According to HSE06 + spin-orbit coupling, electrons in HgCd3Te4 (space group P-4m2) has a 900 K Seebeck coefficient when doped to 1e+18 carriers per cubic centimeter of -318 μV K⁻¹ and a 900 K Seebeck coefficient when doped to 1e+19 carriers per cubic centimeter of -148 μV K⁻¹. At the HSE06 + spin-orbit coupling level, conduction-band electrons in wolframite-type magnesium molybdate (space group P2/c) shows a 900 K Seebeck coefficient when doped to 1e+18 carriers per cubic centimeter of -753 μV K⁻¹, a 900 K Seebeck coefficient when doped to 1e+19 carriers per cubic centimeter of -554 μV K⁻¹, a 900 K Seebeck coefficient when doped to 1e+20 carriers per cubic centimeter of -358 μV K⁻¹ and a 900 K Seebeck coefficient when doped to 1e+21 carriers per cubic centimeter of -178 μV K⁻¹. According to r2SCAN + spin-orbit coupling, holes in RuAsP (space group Pmn21) (remark: The undoped crystal's own electrons and holes change the coefficient by 10 μV/K or more up to 10¹⁸ per cm³ at 600 K and up to 10¹⁹ at 900 K, and the second set's often at heavier doping and lower temperature too. Those values hang on the gap, and on giving electrons and holes the same relaxation time. r2SCAN usually makes a gap too narrow. HSE06 gives these bands a gap of 0.98 eV) has a 900 K Seebeck coefficient when doped to 1e+18 carriers per cubic centimeter of 76 μV K⁻¹, a 900 K Seebeck coefficient when doped to 1e+19 carriers per cubic centimeter of 326 μV K⁻¹, a 900 K Seebeck coefficient when doped to 1e+20 carriers per cubic centimeter of 374 μV K⁻¹ and a 900 K Seebeck coefficient when doped to 1e+21 carriers per cubic centimeter of 205 μV K⁻¹. According to HSE06 + spin-orbit coupling, valence-band holes in ZnIn₂TeSe₃ (space group P1) has a 900 K Seebeck coefficient when doped to 1e+18 carriers per cubic centimeter of 614 μV K⁻¹, a 900 K Seebeck coefficient when doped to 1e+19 carriers per cubic centimeter of 418 μV K⁻¹, a 900 K Seebeck coefficient when doped to 1e+20 carriers per cubic centimeter of 236 μV K⁻¹ and a 900 K Seebeck coefficient when doped to 1e+21 carriers per cubic centimeter of 107 μV K⁻¹. At the HSE06 + spin-orbit coupling level, conduction-band electrons in Hf₇ZrO₁₆ (space group P1) shows a 900 K Seebeck coefficient when doped to 1e+18 carriers per cubic centimeter of -793 μV K⁻¹, a 900 K Seebeck coefficient when doped to 1e+19 carriers per cubic centimeter of -595 μV K⁻¹, a 900 K Seebeck coefficient when doped to 1e+20 carriers per cubic centimeter of -396 μV K⁻¹ and a 900 K Seebeck coefficient when doped to 1e+21 carriers per cubic centimeter of -201 μV K⁻¹. According to HSE06, conduction-band electrons in ErOF (erbium oxyfluoride) (space group R3̄m) has a 900 K Seebeck coefficient when doped to 1e+18 carriers per cubic centimeter of -759 μV K⁻¹, a 900 K Seebeck coefficient when doped to 1e+19 carriers per cubic centimeter of -560 μV K⁻¹, a 900 K Seebeck coefficient when doped to 1e+20 carriers per cubic centimeter of -362 μV K⁻¹ and a 900 K Seebeck coefficient when doped to 1e+21 carriers per cubic centimeter of -166 μV K⁻¹. According to r2SCAN + spin-orbit coupling, conduction-band electrons in BaGe₂P₂ (space group P4₂mc) (remark: The undoped crystal's own electrons and holes change the coefficient by 10 μV/K or more up to 10¹⁸ per cm³ at 900 K, and the second set's often at heavier doping and lower temperature too. Those values hang on the gap, and on giving electrons and holes the same relaxation time. r2SCAN usually makes a gap too narrow. HSE06 gives these bands a gap of 1.25 eV) has a 900 K Seebeck coefficient when doped to 1e+18 carriers per cubic centimeter of -551 μV K⁻¹, a 900 K Seebeck coefficient when doped to 1e+19 carriers per cubic centimeter of -449 μV K⁻¹, a 900 K Seebeck coefficient when doped to 1e+20 carriers per cubic centimeter of -257 μV K⁻¹ and a 900 K Seebeck coefficient when doped to 1e+21 carriers per cubic centimeter of -88 μV K⁻¹. At the r2SCAN + spin-orbit coupling level, conduction-band electrons in Sn(PF₆)F (space group P1) shows a 900 K Seebeck coefficient when doped to 1e+18 carriers per cubic centimeter of -724 μV K⁻¹, a 900 K Seebeck coefficient when doped to 1e+19 carriers per cubic centimeter of -526 μV K⁻¹, a 900 K Seebeck coefficient when doped to 1e+20 carriers per cubic centimeter of -329 μV K⁻¹ and a 900 K Seebeck coefficient when doped to 1e+21 carriers per cubic centimeter of -147 μV K⁻¹. According to HSE06 + spin-orbit coupling, holes in BiRhS (space group P213) has a 900 K Seebeck coefficient when doped to 1e+18 carriers per cubic centimeter of 261 μV K⁻¹, a 900 K Seebeck coefficient when doped to 1e+19 carriers per cubic centimeter of 420 μV K⁻¹, a 900 K Seebeck coefficient when doped to 1e+20 carriers per cubic centimeter of 282 μV K⁻¹ and a 900 K Seebeck coefficient when doped to 1e+21 carriers per cubic centimeter of 112 μV K⁻¹. At the r2SCAN + spin-orbit coupling level, holes in Ca5Ge3O11 (space group P-1) (remark: The holes are so heavy that they may hop rather than move in bands, which the calculation assumes) shows a 900 K Seebeck coefficient when doped to 1e+18 carriers per cubic centimeter of 800 μV K⁻¹, a 900 K Seebeck coefficient when doped to 1e+19 carriers per cubic centimeter of 602 μV K⁻¹, a 900 K Seebeck coefficient when doped to 1e+20 carriers per cubic centimeter of 404 μV K⁻¹ and a 900 K Seebeck coefficient when doped to 1e+21 carriers per cubic centimeter of 208 μV K⁻¹. At the r2SCAN + spin-orbit coupling level, valence-band holes in köttigite (Zn₃(AsO₄)₂·8H₂O) (remark: The holes are so heavy that they may hop rather than move in bands, which the calculation assumes) shows a 900 K Seebeck coefficient when doped to 1e+18 carriers per cubic centimeter of 815 μV K⁻¹, a 900 K Seebeck coefficient when doped to 1e+19 carriers per cubic centimeter of 617 μV K⁻¹, a 900 K Seebeck coefficient when doped to 1e+20 carriers per cubic centimeter of 419 μV K⁻¹ and a 900 K Seebeck coefficient when doped to 1e+21 carriers per cubic centimeter of 222 μV K⁻¹. According to HSE06 + spin-orbit coupling, conduction-band electrons in RbC₂N₇O₆ (space group P1̄) (remark: The electrons are so heavy that they may hop rather than move in bands, which the calculation assumes) has a 900 K Seebeck coefficient when doped to 1e+18 carriers per cubic centimeter of -799 μV K⁻¹, a 900 K Seebeck coefficient when doped to 1e+19 carriers per cubic centimeter of -600 μV K⁻¹, a 900 K Seebeck coefficient when doped to 1e+20 carriers per cubic centimeter of -402 μV K⁻¹ and a 900 K Seebeck coefficient when doped to 1e+21 carriers per cubic centimeter of -204 μV K⁻¹. According to r2SCAN + spin-orbit coupling, valence-band holes in AgZn₂AlTe₄ (space group I4̄2m) has a 900 K Seebeck coefficient when doped to 1e+18 carriers per cubic centimeter of 633 μV K⁻¹, a 900 K Seebeck coefficient when doped to 1e+19 carriers per cubic centimeter of 436 μV K⁻¹, a 900 K Seebeck coefficient when doped to 1e+20 carriers per cubic centimeter of 247 μV K⁻¹ and a 900 K Seebeck coefficient when doped to 1e+21 carriers per cubic centimeter of 101 μV K⁻¹. At the HSE06 + spin-orbit coupling level, conduction-band electrons in Rb₂ZnI₄ (rubidium tetraiodozincate) (space group P2₁/m) shows a 900 K Seebeck coefficient when doped to 1e+18 carriers per cubic centimeter of -559 μV K⁻¹, a 900 K Seebeck coefficient when doped to 1e+19 carriers per cubic centimeter of -364 μV K⁻¹, a 900 K Seebeck coefficient when doped to 1e+20 carriers per cubic centimeter of -188 μV K⁻¹ and a 900 K Seebeck coefficient when doped to 1e+21 carriers per cubic centimeter of -49 μV K⁻¹. According to r2SCAN + spin-orbit coupling, conduction-band electrons in Y₂Ag₂Te₃Se (space group Cm) (remark: The undoped crystal's own electrons and holes change the coefficient by 10 μV/K or more up to 10¹⁸ per cm³ at 900 K, and the second set's often at heavier doping and lower temperature too. Those values hang on the gap, and on giving electrons and holes the same relaxation time. r2SCAN usually makes a gap too narrow. HSE06 gives these bands a gap of 1.23 eV) has a 900 K Seebeck coefficient when doped to 1e+18 carriers per cubic centimeter of -552 μV K⁻¹, a 900 K Seebeck coefficient when doped to 1e+19 carriers per cubic centimeter of -443 μV K⁻¹, a 900 K Seebeck coefficient when doped to 1e+20 carriers per cubic centimeter of -253 μV K⁻¹ and a 900 K Seebeck coefficient when doped to 1e+21 carriers per cubic centimeter of -115 μV K⁻¹. According to HSE06 + spin-orbit coupling, electrons in dolomite CaMg(CO3)2 (space group R-3) has a 900 K Seebeck coefficient when doped to 1e+18 carriers per cubic centimeter of -737 μV K⁻¹, a 900 K Seebeck coefficient when doped to 1e+19 carriers per cubic centimeter of -539 μV K⁻¹, a 900 K Seebeck coefficient when doped to 1e+20 carriers per cubic centimeter of -343 μV K⁻¹ and a 900 K Seebeck coefficient when doped to 1e+21 carriers per cubic centimeter of -163 μV K⁻¹. At the r2SCAN + spin-orbit coupling level, holes in α-Hf2O(PO4)2 (space group C2/m) shows a 900 K Seebeck coefficient when doped to 1e+18 carriers per cubic centimeter of 814 μV K⁻¹, a 900 K Seebeck coefficient when doped to 1e+19 carriers per cubic centimeter of 616 μV K⁻¹, a 900 K Seebeck coefficient when doped to 1e+20 carriers per cubic centimeter of 418 μV K⁻¹ and a 900 K Seebeck coefficient when doped to 1e+21 carriers per cubic centimeter of 220 μV K⁻¹. According to HSE06 + spin-orbit coupling, conduction-band electrons in CsYZnSe₃ (space group Cmcm) has a 900 K Seebeck coefficient when doped to 1e+18 carriers per cubic centimeter of -635 μV K⁻¹, a 900 K Seebeck coefficient when doped to 1e+19 carriers per cubic centimeter of -437 μV K⁻¹, a 900 K Seebeck coefficient when doped to 1e+20 carriers per cubic centimeter of -244 μV K⁻¹ and a 900 K Seebeck coefficient when doped to 1e+21 carriers per cubic centimeter of -90 μV K⁻¹. At the HSE06 level, valence-band holes in RbSmS₂ (space group R3̄m) shows a 900 K Seebeck coefficient when doped to 1e+18 carriers per cubic centimeter of 735 μV K⁻¹, a 900 K Seebeck coefficient when doped to 1e+19 carriers per cubic centimeter of 537 μV K⁻¹, a 900 K Seebeck coefficient when doped to 1e+20 carriers per cubic centimeter of 342 μV K⁻¹ and a 900 K Seebeck coefficient when doped to 1e+21 carriers per cubic centimeter of 173 μV K⁻¹. According to HSE06 + spin-orbit coupling, valence-band holes in Cd₂SnSiAs₄ (space group I4̄) has a 900 K Seebeck coefficient when doped to 1e+18 carriers per cubic centimeter of 628 μV K⁻¹, a 900 K Seebeck coefficient when doped to 1e+19 carriers per cubic centimeter of 459 μV K⁻¹, a 900 K Seebeck coefficient when doped to 1e+20 carriers per cubic centimeter of 270 μV K⁻¹ and a 900 K Seebeck coefficient when doped to 1e+21 carriers per cubic centimeter of 118 μV K⁻¹. According to HSE06 + spin-orbit coupling, electrons in TaO(AsO4) (space group P4/n) has a 900 K Seebeck coefficient when doped to 1e+18 carriers per cubic centimeter of -682 μV K⁻¹, a 900 K Seebeck coefficient when doped to 1e+19 carriers per cubic centimeter of -485 μV K⁻¹, a 900 K Seebeck coefficient when doped to 1e+20 carriers per cubic centimeter of -295 μV K⁻¹ and a 900 K Seebeck coefficient when doped to 1e+21 carriers per cubic centimeter of -154 μV K⁻¹. According to HSE06 + spin-orbit coupling, valence-band holes in Sr₃W₂O₉ (space group R3̄c) has a 900 K Seebeck coefficient when doped to 1e+18 carriers per cubic centimeter of 753 μV K⁻¹, a 900 K Seebeck coefficient when doped to 1e+19 carriers per cubic centimeter of 554 μV K⁻¹, a 900 K Seebeck coefficient when doped to 1e+20 carriers per cubic centimeter of 357 μV K⁻¹ and a 900 K Seebeck coefficient when doped to 1e+21 carriers per cubic centimeter of 165 μV K⁻¹. According to HSE06 + spin-orbit coupling, holes in BiCdSe2I (space group C2/m) has a 900 K Seebeck coefficient when doped to 1e+18 carriers per cubic centimeter of 786 μV K⁻¹, a 900 K Seebeck coefficient when doped to 1e+19 carriers per cubic centimeter of 588 μV K⁻¹, a 900 K Seebeck coefficient when doped to 1e+20 carriers per cubic centimeter of 392 μV K⁻¹ and a 900 K Seebeck coefficient when doped to 1e+21 carriers per cubic centimeter of 204 μV K⁻¹. According to HSE06 + spin-orbit coupling, electrons in CaAg2S2 (space group P-3m1) has a 900 K Seebeck coefficient when doped to 1e+18 carriers per cubic centimeter of -446 μV K⁻¹, a 900 K Seebeck coefficient when doped to 1e+19 carriers per cubic centimeter of -254 μV K⁻¹ and a 900 K Seebeck coefficient when doped to 1e+20 carriers per cubic centimeter of -98 μV K⁻¹. At the r2SCAN + spin-orbit coupling level, conduction-band electrons in Na₂(NH₃)₂B₁₂H₁₂ (space group P3̄m1) shows a 900 K Seebeck coefficient when doped to 1e+18 carriers per cubic centimeter of -545 μV K⁻¹, a 900 K Seebeck coefficient when doped to 1e+19 carriers per cubic centimeter of -348 μV K⁻¹ and a 900 K Seebeck coefficient when doped to 1e+20 carriers per cubic centimeter of -164 μV K⁻¹. According to r2SCAN + spin-orbit coupling, valence-band holes in Sr₃P₆O₆N₈ (space group P3̄) has a 900 K Seebeck coefficient when doped to 1e+18 carriers per cubic centimeter of 704 μV K⁻¹, a 900 K Seebeck coefficient when doped to 1e+19 carriers per cubic centimeter of 506 μV K⁻¹, a 900 K Seebeck coefficient when doped to 1e+20 carriers per cubic centimeter of 307 μV K⁻¹ and a 900 K Seebeck coefficient when doped to 1e+21 carriers per cubic centimeter of 112 μV K⁻¹. According to r2SCAN + spin-orbit coupling, electrons in ZnInGaSe3S (space group P1) has a 900 K Seebeck coefficient when doped to 1e+18 carriers per cubic centimeter of -429 μV K⁻¹, a 900 K Seebeck coefficient when doped to 1e+19 carriers per cubic centimeter of -239 μV K⁻¹ and a 900 K Seebeck coefficient when doped to 1e+20 carriers per cubic centimeter of -96 μV K⁻¹. According to HSE06 + spin-orbit coupling, conduction-band electrons in CaFe2O4-type BaLa₂O₄ has a 900 K Seebeck coefficient when doped to 1e+18 carriers per cubic centimeter of -612 μV K⁻¹, a 900 K Seebeck coefficient when doped to 1e+19 carriers per cubic centimeter of -414 μV K⁻¹, a 900 K Seebeck coefficient when doped to 1e+20 carriers per cubic centimeter of -222 μV K⁻¹ and a 900 K Seebeck coefficient when doped to 1e+21 carriers per cubic centimeter of -64 μV K⁻¹. At the HSE06 + spin-orbit coupling level, holes in YMgScS4 (space group Imma) shows a 900 K Seebeck coefficient when doped to 1e+18 carriers per cubic centimeter of 745 μV K⁻¹, a 900 K Seebeck coefficient when doped to 1e+19 carriers per cubic centimeter of 547 μV K⁻¹, a 900 K Seebeck coefficient when doped to 1e+20 carriers per cubic centimeter of 351 μV K⁻¹ and a 900 K Seebeck coefficient when doped to 1e+21 carriers per cubic centimeter of 170 μV K⁻¹. At the r2SCAN + spin-orbit coupling level, conduction-band electrons in LuTa₃O₉ (space group P2₁/m) shows a 900 K Seebeck coefficient when doped to 1e+18 carriers per cubic centimeter of -746 μV K⁻¹, a 900 K Seebeck coefficient when doped to 1e+19 carriers per cubic centimeter of -548 μV K⁻¹, a 900 K Seebeck coefficient when doped to 1e+20 carriers per cubic centimeter of -350 μV K⁻¹ and a 900 K Seebeck coefficient when doped to 1e+21 carriers per cubic centimeter of -162 μV K⁻¹. According to r2SCAN + spin-orbit coupling, holes in β-HgS (space group F-43m) (remark: The undoped crystal's own electrons and holes change the coefficient by 10 μV/K or more up to 10¹⁹ per cm³ at 300 K, up to 10²⁰ at 600 K and up to 10²⁰ at 900 K, and the second set's often at heavier doping and lower temperature too. Those values, of which some even have their sign reversed, hang on the gap, and on giving electrons and holes the same relaxation time. r2SCAN usually makes a gap too narrow. HSE06 gives these bands a gap of 0.37 eV) has a 900 K Seebeck coefficient when doped to 1e+18 carriers per cubic centimeter of -34 μV K⁻¹, a 900 K Seebeck coefficient when doped to 1e+19 carriers per cubic centimeter of -2 μV K⁻¹, a 900 K Seebeck coefficient when doped to 1e+20 carriers per cubic centimeter of 203 μV K⁻¹ and a 900 K Seebeck coefficient when doped to 1e+21 carriers per cubic centimeter of 136 μV K⁻¹. At the HSE06 + spin-orbit coupling level, valence-band holes in ZrSe₂ (zirconium diselenide) (space group P6₃mc) shows a 900 K Seebeck coefficient when doped to 1e+18 carriers per cubic centimeter of 321 μV K⁻¹, a 900 K Seebeck coefficient when doped to 1e+19 carriers per cubic centimeter of 421 μV K⁻¹, a 900 K Seebeck coefficient when doped to 1e+20 carriers per cubic centimeter of 238 μV K⁻¹ and a 900 K Seebeck coefficient when doped to 1e+21 carriers per cubic centimeter of 82 μV K⁻¹.